Computed values

crystal, symmetry, system, functional, remark, result
TiHf2SiC4, "P3m1, No. 156", "Sc_Ti defect, 1/4 substitution", LDA, doubtful, total spin moment per cell 0.011 μB; largest single-site spin moment (m_max) 0.000 μB
beta-GaSe, P63/mmc, "V substituting for Ga, 1 in 16", r²SCAN+D3(BJ)-ATM, -, total spin moment per cell 2 μB; largest single-site spin moment (m_max) 1.917 μB
SrPdBi2O6, R3, "Lu substituting for Sr, 1 in 4", MVS, -, total spin moment per cell 1.001 μB; largest single-site spin moment (m_max) 0.262 μB
PdPtTi2Ge2, "Pm, No. 6", "Vac_Ge^× defect (site 7 of 8), calculated in a cell of 48 atoms", HSE06, doubtful, total spin moment per cell 0.500 μB; largest single-site spin moment (m_max) 0.289 μB
monoclinic hafnia, -, "Br_O defect (3-fold site), 1/16 substitution", LDA, "doubtful: the moment doesn't fit the electron count, so bands are partly filled on this k-mesh", total spin moment per cell 0.846 μB; largest single-site spin moment (m_max) 0.251 μB
Cd4Mg2SeTe5, "Pmm2, No. 25", "Vac_Cd^× defect (site 3 of 4), calculated in a cell of 24 atoms", optPBE-vdW, "doubtful: the moment doesn't fit the electron count, so bands are partly filled on this k-mesh", total spin moment per cell 0.609 μB; largest single-site spin moment (m_max) 0.100 μB
HgAuRbS2, "P-1, No. 2", "As_S defect, 1/12 substitution", PBEsol, "doubtful: the moment doesn't fit the electron count, so bands are partly filled on this k-mesh", total spin moment per cell 0.778 μB; largest single-site spin moment (m_max) 0.155 μB
AgAu3Cs4, "Pmm2, No. 25", "Vac_Cs^× defect (next to 7 Au), calculated in a cell of 32 atoms", HSE06, doubtful, total spin moment per cell 0.250 μB; largest single-site spin moment (m_max) 0.014 μB
SnGe2Si3N8, "R3m, No. 160", "Bi_Ge defect (4-fold site), 1/4 substitution", r²SCAN, "doubtful: the moment doesn't fit the electron count, so bands are partly filled on this k-mesh", total spin moment per cell 0.728 μB; largest single-site spin moment (m_max) 0.220 μB
PbIn2Br6, "R3, No. 146", "Zn_In defect (site 1 of 2), 1/8 substitution", r²SCAN, -, total spin moment per cell 1 μB; largest single-site spin moment (m_max) 0.131 μB
TiSi7C8, "Cm, No. 8", "B_C defect (site 6 of 8), 1/16 substitution", r²SCAN+rVV10, -, total spin moment per cell 1 μB; largest single-site spin moment (m_max) 0.286 μB
Fe7Pt3Ni2, P2/m, "Co substituting for Fe (site 4 of 5), 1 in 14", HSE06, "doubtful: the cells may be in different spin or electronic states, so their differences needn't come from the stated change", total spin moment per cell 49.26 μB
β-cadmium oxalate, -, "B_C defect, 1/8 substitution", MS0, -, total spin moment per cell 1 μB; largest single-site spin moment (m_max) 0.175 μB
AlGa7P2As6, "R3m, No. 160", "Ge_Ga defect (site 6 of 7), 1/21 substitution", PBEsol, doubtful: it relaxed to a cell whose proportions differ from the given one's by over 8%, total spin moment per cell 0.226 μB; largest single-site spin moment (m_max) 0.032 μB
magnesium boron nitride, P4/mmm, "substitutional Zn on the B site, 1 in every 8 substituted", r²SCAN+rVV10, -, total spin moment per cell 1 μB; largest single-site spin moment (m_max) 0.123 μB
VMgO2, "C2/m, No. 12", "Y_Mg defect, 1/8 substitution", B3PW91, doubtful, total spin moment per cell 0.250 μB; largest single-site spin moment (m_max) 2.563 μB
ScZn2SbO6, R3, "neutral Zn vacancy (site 2 of 2), 40-atom cell", r²SCAN+D3(BJ)-ATM, -, total spin moment per cell 2 μB; largest single-site spin moment (m_max) 0.199 μB
In3PAs2, P3m1, "neutral As vacancy (site 1 of 4), 48-atom cell", r²SCAN, "doubtful: the moment doesn't fit the electron count, so bands are partly filled on this k-mesh", total spin moment per cell 0.556 μB; largest single-site spin moment (m_max) 0.039 μB
ScK2CsP2O8, "P-3m1, No. 164", "Sr_K defect, 1/4 substitution", r²SCAN, doubtful, total spin moment per cell 0.440 μB; largest single-site spin moment (m_max) 0.445 μB
lithium barium phosphate, "Cc, No. 9", "N_O defect (site 2 of 4), 1/24 substitution", mBEEF, -, total spin moment per cell 1 μB; largest single-site spin moment (m_max) 0.559 μB
Sn4CoFe, "I422, No. 97", "Sn_Fe^× defect, calculated in a cell of 24 atoms", HSE06, doubtful, total spin moment per cell 13.81 μB
delafossite CuYO2, "R-3m, No. 166", "Ta_Y defect, 1/7 substitution", PBEsol, doubtful, total spin moment per cell 0.444 μB; largest single-site spin moment (m_max) 0.326 μB
Co4LaB, "P6/mmm, No. 191", "Ni_Co defect (6-fold site), Ni doping level: 4.17%", HSE12s, "doubtful: the cells may be in different spin or electronic states, so their differences needn't come from the stated change", total spin moment per cell 39.13 μB; largest single-site spin moment (m_max) 2.507 μB
Zr3HfO8, "Cm, No. 8", "Vac_Zr^× defect (site 3 of 3), calculated in a cell of 36 atoms", r²SCAN+rVV10, -, total spin moment per cell 2 μB; largest single-site spin moment (m_max) 0.623 μB
AlIn2Sc2N5, "R-3m, No. 166", "Vac_In^× defect, calculated in a cell of 40 atoms", HSE06, doubtful, total spin moment per cell 3 μB
Ga2In3Sc3N8, "C2/m, No. 12", "C_N defect (site 5 of 5), 1/24 substitution", r²SCAN, -, total spin moment per cell 1 μB; largest single-site spin moment (m_max) 0.518 μB
MnZrSr2O6, "Fm-3m, No. 225", "S_O defect, 1/24 substitution", PBEsol+U, not the ground state, total spin moment per cell 12 μB; largest single-site spin moment (m_max) 3.043 μB
HfH2Se2, "P-1, No. 2", "Vac_Se^× defect, calculated in a cell of 35 atoms", SCAN, doubtful, total spin moment per cell 0.333 μB; largest single-site spin moment (m_max) 0.042 μB
FeTlNa2O4, "P2/m, No. 10", "Hf_Tl defect, 1/4 substitution", r²SCAN, doubtful, total spin moment per cell 0.001 μB; largest single-site spin moment (m_max) 3.960 μB
In2AgMnTe4, "I-42m, No. 121", "Re_Mn defect, 1/4 substitution", HSE12s, -, total spin moment per cell 15.07 μB; largest single-site spin moment (m_max) 4.684 μB
PbFCl-type lanthanum fluorosulfide, -, "P_S defect, 1/8 substitution", LDA, -, total spin moment per cell 1 μB; largest single-site spin moment (m_max) 0.686 μB
Ba3Fe3Si2TaO14, P321, "neutral Si vacancy, 46-atom cell", r²SCAN, not the ground state, total spin moment per cell 28 μB; largest single-site spin moment (m_max) 3.879 μB